Computed values

According to SCAN, a (110) thin film of WGeSi (approx. thickness 9 Å, Pt instead of the outermost Ge) has a work function Φ of 5.10 eV.